Simulation summary

Task: estimate the PBEsol+DMFT result for monoclinic Mn2FeTe4 in C2/m.
Answer: theoretical band gap 0.0 eV

Experiment gives Xe (fcc, Fm-3m) at ambient pressure a band gap of 9.3 eV.
Q: What does HSE06+D3 give for hexagonal Xe in P6_3/mmc (at p = 4 GPa)?
A: The theoretical band gap is 7.7 eV.